Calculated properties

According to hybrid DFT (HSE06), Ge₂SeTe [R3m] (R3m ordering, 55% unlike pairs) (remark: doubtful: it includes the strain energy of another functional's geometry) has a configurational energy relative to the ordered R3m structure containing 40% unlike pairs of 15.41 meV per atom.
At the PET-OMat-S (machine-learned potential) level, CuCPS [Pm] shows a configurational energy relative to the ordered R3m structure containing 40% unlike pairs of -41.27 meV per atom.
According to DFT (LDA), ZrTeFI [P1] (remark: doubtful: it includes the strain energy of another functional's geometry) has a configurational energy relative to the ordered R3m structure containing 40% unlike pairs of 11.00 meV per atom.
At the PET-MAD-S 1.6+D3(BJ) (machine-learned potential) level, MgHg₂ZnTe₄ [R3m] (R3m ordering, 10% unlike pairs) shows a configurational energy relative to the ordered R3m structure containing 40% unlike pairs of 0.128 meV per atom.
According to optB88-vdW, BaSrLa2N2O2 [R3m] (R3m order with 20% unlike pairs) (remark: doubtful: it includes the strain energy of another functional's geometry) has a configurational energy relative to the ordered R3m structure containing 40% unlike pairs of 0.820 meV per atom.